Ga substituting for Hf near the a-HfO2/a-InGaZn4O7 interface, distance to interface 2 = 6.0 Å, in a-HfO2, O coordination number 6
functional: HISS
remark: one site in one model; shallow levels aren't counted
stable charge state at the a-InGaZn4O7 VBM: 3 e
thermodynamically stable charge state for EF at the a-InGaZn4O7 CBM: -1 e

W on Zn's site with added H near the interface of amorphous Al2O3 on amorphous InGaZn4O7, 6.9 Å into the amorphous InGaZn4O7 from interface 1
functional: HSE
remark: one site in one model; shallow levels aren't counted
stable charge state at the a-InGaZn4O7 VBM: 5 e
thermodynamically stable charge state for EF at the a-InGaZn4O7 CBM: 4 e